Within r2SCAN+rVV10, polar orthorhombic (Pca21) HfO2 with Al on 6.25% of the cation sites and compensating vacancies on 1.56% of the O sites, with the dopants filling adjacent cation planes in turn, normal to the polar phase's c axis (stress-free, Hf30Al2O63 cell, uniform polarization reversal with oxygen crossing the cation planes, through Pbcm) (remark: this method missed its lab check; real films switch at far lower fields) is found to have an intrinsic coercive field from the path's steepest slope (forward) of 14.0 MV/cm and an intrinsic coercive field from the path's steepest slope (backward) of 14.0 MV/cm.
Within r2SCAN+rVV10, polar orthorhombic (Pca21) ZrO2 with Ge on 6.25% of the cation sites and uncompensated vacancies on 1.56% of the O sites (stress-free, one quasi-random Zr30Ge2O63 cell, uniform polarization reversal through the tetragonal structure) (remark: this method missed its lab check; real films switch at far lower fields) is found to have an intrinsic coercive field from the path's steepest slope (forward) of 8.2 MV/cm and an intrinsic coercive field from the path's steepest slope (backward) of 10.5 MV/cm.
wurtzite-structure Al0.67Sc0.33N with 16.7% of its cation sites occupied by La (uniform switching path through layered-hexagonal, (0001) film, ε_biax = -1%, one quasirandom Al24Sc16La8N48 cell) was studied in DFT (LDA) (remark: the same calculation in r2SCAN+rVV10 missed its lab check; real films switch at far lower fields), where its intrinsic coercive field from the path's steepest slope (forward) equals 27.9 MV/cm and its intrinsic coercive field from the path's steepest slope (backward) equals 35.3 MV/cm.
Within DFT-PBEsol, wurtzite-structure AlN with 8.33% of its cation sites occupied by Sc (uniform switching path through layered-hexagonal, (0001) film, ε_biax = 0%, one quasirandom Al44Sc4N48 cell) (remark: the same calculation in r2SCAN+rVV10 missed its lab check; real films switch at far lower fields) is found to have an intrinsic coercive field from the path's steepest slope (forward) of 31.8 MV/cm and an intrinsic coercive field from the path's steepest slope (backward) of 31.8 MV/cm.
Within r2SCAN+rVV10, polar Pca2₁ ZrO2 with cation-site fractions of 6.25% Ga and 6.25% Nb (stress-free, one Zr28Ga2Nb2O64 SQS, homogeneous ferroelectric reversal, oxygen shifting across the cation planes via the Pbcm phase) (remark: this method missed its lab check; real films switch at far lower fields) is found to have an intrinsic coercive field from the path's steepest slope (forward) of 12.6 MV/cm and an intrinsic coercive field from the path's steepest slope (backward) of 11.9 MV/cm.
Within DFT-PBEsol, Yb-doped polar orthorhombic Hf0.5Zr0.5O2 (Pca2₁) with Yb on 6.25% of cation sites and charge-compensating vacancies on 1.56% of O sites (stress-free, one SQS (Hf15Zr15Yb2O63), homogeneous switching, polar layers become spacers and spacers become polar) (remark: the same calculation in r2SCAN+rVV10 missed its lab check; real films switch at far lower fields) is found to have an intrinsic coercive field from the path's steepest slope (forward) of 10.2 MV/cm and an intrinsic coercive field from the path's steepest slope (backward) of 9.5 MV/cm.
Within DFT (LDA), wurtzite-structure GaN with 4.17% of its cation sites occupied by Gd (σ = 0, Ga46Gd2N48 SQS (one configuration), homogeneous P reversal, wurtzite → h-BN-like → inverted wurtzite) (remark: the same calculation in r2SCAN+rVV10 missed its lab check; real films switch at far lower fields) is found to have an intrinsic coercive field from the path's steepest slope (forward) of 39.3 MV/cm and an intrinsic coercive field from the path's steepest slope (backward) of 39.4 MV/cm.
wurtzite-structure ZnO with 41.7% of its cation sites occupied by Be (σ = 0, Zn28Be20O48 SQS (one configuration), homogeneous P reversal, wurtzite → h-BN-like → inverted wurtzite) was studied in DFT (LDA) (remark: the same calculation in r2SCAN+rVV10 missed its lab check; real films switch at far lower fields), where its intrinsic coercive field from the path's steepest slope (forward) equals 32.4 MV/cm and its intrinsic coercive field from the path's steepest slope (backward) equals 33.5 MV/cm.
wurtzite-structure Ga0.75Sc0.25N with 25% of its cation sites occupied by Al (σ = 0, Ga24Sc12Al12N48 SQS (one configuration), homogeneous P reversal, wurtzite → h-BN-like → inverted wurtzite) was studied in DFT (LDA) (remark: the same calculation in r2SCAN+rVV10 missed its lab check; real films switch at far lower fields), where its intrinsic coercive field from the path's steepest slope (forward) equals 21.5 MV/cm and its intrinsic coercive field from the path's steepest slope (backward) equals 21.4 MV/cm.
Nd-doped polar orthorhombic ZrO2 (Pca2₁) with Nd on 6.25% of cation sites and charge-compensating vacancies on 1.56% of O sites (stress-free, one Zr30Nd2O63 SQS, homogeneous ferroelectric reversal, oxygen shifting across the cation planes via the Pbcm phase) was studied in r2SCAN+rVV10 (remark: this method missed its lab check; real films switch at far lower fields), where its intrinsic coercive field from the path's steepest slope (forward) equals 14.5 MV/cm and its intrinsic coercive field from the path's steepest slope (backward) equals 13.8 MV/cm.
wurtzite-structure AlN with 16.7% of its cation sites occupied by Sc (uniform switching path through layered-hexagonal, (0001) film, ε_biax = -3%, one quasirandom Al40Sc8N48 cell) was studied in DFT-PBEsol (remark: the same calculation in r2SCAN+rVV10 missed its lab check; real films switch at far lower fields), where its intrinsic coercive field from the path's steepest slope (forward) equals 41.5 MV/cm and its intrinsic coercive field from the path's steepest slope (backward) equals 41.8 MV/cm.
polar orthorhombic (Pca21) HfO2 with Ca on 3.12% of the cation sites and compensating vacancies on 1.56% of the O sites ((111) film at -3% biaxial strain, one quasi-random Hf31CaO63 cell, uniform polarization reversal with the polar and spacer layers swapping roles) was studied in DFT-PBEsol (remark: the same calculation in r2SCAN+rVV10 missed its lab check; real films switch at far lower fields), where its intrinsic coercive field from the path's steepest slope (forward) equals 16.3 MV/cm and its intrinsic coercive field from the path's steepest slope (backward) equals 7.5 MV/cm.